Simulation summary

Task: estimate the r2SCAN+rVV10 result for amorphous Sb<sub>0.3</sub>Te<sub>0.38</sub>Se<sub>0.32</sub> (remark: a learned potential made the glass).
Answer: dens. 5.530 g cm⁻³, Young's modulus E 19.6 GPa, mean number of nearest neighbours 2.48, average bond length d<sub>avg</sub> 2.747 Å and formation energy per atom (E<sub>form</sub>) -0.0652 eV atom⁻¹

Task: estimate the r2SCAN+rVV10 result for amorphous Hf<sub>0.6</sub>La<sub>0.27</sub>Si<sub>0.13</sub>O<sub>1.865</sub> (remark: a learned potential made the glass).
Answer: dens. 7.552 g cm⁻³, Young's modulus E 109 GPa, average cation CN 6.17, average bond length d<sub>avg</sub> 2.189 Å and formation energy per atom (E<sub>form</sub>) -3.65 eV atom⁻¹

Task: estimate the r²SCAN result for amorphous Zn<sub>0.5</sub>Sn<sub>0.21</sub>In<sub>0.2</sub>Hf<sub>0.09</sub>O<sub>1.4</sub> (remark: a learned potential made the glass).
Answer: ε(0) 14.3

Task: estimate the r²SCAN result for amorphous Fe46Co32B15Zr7 (remark: a learned potential made the glass).
Answer: dens. 7.702 g cm⁻³, mean number of nearest neighbours 12.3, average bond length d<sub>avg</sub> 2.535 Å and formation energy per atom (E<sub>form</sub>) -0.0161 eV atom⁻¹

Q: What does r2SCAN with HSE06's shift give for amorphous Ga<sub>0.17</sub>Sb<sub>0.37</sub>Te<sub>0.4</sub>Se<sub>0.06</sub> (remark: a learned potential made the glass)?
A: The index of refraction at 1550 nm is 4.492.

Q: What does r2SCAN+rVV10 give for amorphous Ge<sub>0.08</sub>P<sub>0.07</sub>Se<sub>0.54</sub>S<sub>0.31</sub> (remark: a learned potential made the glass)?
A: The dens. is 3.401 g cm⁻³, the Young's modulus E is 11.1 GPa, the mean number of nearest neighbours is 2.23, the average bond length d<sub>avg</sub> is 2.268 Å and the formation energy per atom (E<sub>form</sub>) is -0.0109 eV atom⁻¹.

Task: estimate the r2SCAN+rVV10 result for amorphous In<sub>0.11</sub>Ag<sub>0.05</sub>Se<sub>0.84</sub> (remark: a learned potential made the glass).
Answer: dens. 4.914 g cm⁻³, Young's modulus E 19.3 GPa, average bond length d<sub>avg</sub> 2.532 Å and formation energy per atom (E<sub>form</sub>) -0.0747 eV atom⁻¹

Task: estimate the r2SCAN+rVV10 result for amorphous Zn<sub>0.47</sub>In<sub>0.4</sub>Sn<sub>0.13</sub>O<sub>x</sub> (remark: a learned potential made the glass).
Answer: dens. 6.409 g cm⁻³, Young's modulus E 109 GPa, average cation CN 5.00, average bond length d<sub>avg</sub> 2.078 Å and formation energy per atom (E<sub>form</sub>) -1.69 eV atom⁻¹

Task: estimate the r²SCAN result for amorphous Si81Y14Al5 oxynitride with 19% N (remark: a learned potential made the glass).
Answer: ε(0) 6.94

Q: What does r2SCAN with HSE06's shift give for amorphous Hf51Si29Ta20 oxide (remark: a learned potential made the glass)?
A: The calculated Tauc band gap is 5.14 eV and the index of refraction at 633 nm is 1.906.

Q: What does r²SCAN give for amorphous As16Se48Te36 (remark: a learned potential made the glass)?
A: The ε(0) is 16.8.

Q: What does r2SCAN+rVV10 give for amorphous Ga<sub>0.9</sub>Sn<sub>0.05</sub>Zn<sub>0.05</sub>O<sub>1.5</sub> (remark: a learned potential made the glass)?
A: The dens. is 5.361 g cm⁻³, the Young's modulus E is 119 GPa, the average cation CN is 4.62, the average bond length d<sub>avg</sub> is 1.907 Å and the formation energy per atom (E<sub>form</sub>) is -1.97 eV atom⁻¹.

Q: What does r2SCAN with HSE06's shift give for amorphous Ge<sub>0.22</sub>As<sub>0.23</sub>Te<sub>0.42</sub>Se<sub>0.13</sub> (remark: a learned potential made the glass; this method failed a lab check: Tauc gap, between like materials)?
A: The calculated Tauc band gap is 0.761 eV.

Q: What does r²SCAN give for amorphous Si<sub>0.9</sub>Zr<sub>0.1</sub>O<sub>2</sub> (remark: a learned potential made the glass)?
A: The ε(0) is 4.42.

Task: estimate the r2SCAN+rVV10 result for amorphous Si-H (49 at.% H, balance Si, ρ = 1.801 g/cm³) (remark: a learned potential made the glass).
Answer: Young's modulus E 47.5 GPa, mean number of nearest neighbours 3.99, average bond length d<sub>avg</sub> 2.331 Å, formation energy per atom (E<sub>form</sub>) 0.158 eV atom⁻¹ and pressure 2.4 GPa

Task: estimate the r²SCAN result for amorphous silicon calcium boron oxynitride (Ca/(Si+Ca+B) = 0.17, B/(Si+Ca+B) = 0.11, N/(N+O) = 0.59) (remark: a learned potential made the glass).
Answer: ε(0) 8.20

Task: estimate the r2SCAN with HSE06's shift result for amorphous Ge<sub>0.22</sub>Te<sub>0.39</sub>Se<sub>0.39</sub> (remark: a learned potential made the glass; this method failed a lab check: Tauc gap, between like materials).
Answer: calculated Tauc band gap 0.992 eV

Q: What does r2SCAN+rVV10 give for amorphous Ge<sub>0.29</sub>As<sub>0.37</sub>Se<sub>0.28</sub>S<sub>0.06</sub> (remark: a learned potential made the glass)?
A: The dens. is 4.564 g cm⁻³, the Young's modulus E is 29.1 GPa, the mean number of nearest neighbours is 2.93, the average bond length d<sub>avg</sub> is 2.438 Å and the formation energy per atom (E<sub>form</sub>) is -0.0439 eV atom⁻¹.

Q: What does r²SCAN give for amorphous hafnium zirconium aluminum silicon oxynitride (Zr/(Hf+Zr+Al+Si) = 0.31, Al/(Hf+Zr+Al+Si) = 0.25, Si/(Hf+Zr+Al+Si) = 0.13, N/(N+O) = 0.28) (remark: a learned potential made the glass)?
A: The ε(0) is 18.5.

Q: What does r2SCAN+rVV10 give for amorphous Si74Al19B7 oxide (remark: a learned potential made the glass)?
A: The dens. is 2.231 g cm⁻³, the Young's modulus E is 65.2 GPa, the average cation CN is 3.96, the average bond length d<sub>avg</sub> is 1.631 Å and the formation energy per atom (E<sub>form</sub>) is -2.95 eV atom⁻¹.

Q: What does r2SCAN+rVV10 give for amorphous Sn<sub>0.54</sub>In<sub>0.17</sub>Zn<sub>0.17</sub>Ga<sub>0.12</sub>O<sub>1.685</sub> (remark: a learned potential made the glass)?
A: The dens. is 6.450 g cm⁻³, the Young's modulus E is 123 GPa, the average cation CN is 5.50, the average bond length d<sub>avg</sub> is 2.058 Å and the formation energy per atom (E<sub>form</sub>) is -1.76 eV atom⁻¹.

Task: estimate the r²SCAN result for amorphous Ge<sub>0.31</sub>As<sub>0.37</sub>S<sub>0.32</sub> (remark: a learned potential made the glass).
Answer: ε(0) 14.8

Q: What does r2SCAN+rVV10 give for amorphous Ta<sub>0.54</sub>Si<sub>0.25</sub>Zr<sub>0.21</sub>O<sub>2.27</sub> (remark: a learned potential made the glass)?
A: The dens. is 5.904 g cm⁻³, the Young's modulus E is 82.7 GPa, the average cation CN is 5.31, the average bond length d<sub>avg</sub> is 1.933 Å and the formation energy per atom (E<sub>form</sub>) is -3.11 eV atom⁻¹.

Q: What does r²SCAN give for amorphous Zn<sub>0.35</sub>Ga<sub>0.32</sub>Al<sub>0.22</sub>Sn<sub>0.11</sub>O<sub>1.38</sub> (remark: a learned potential made the glass)?
A: The ε(0) is 12.4.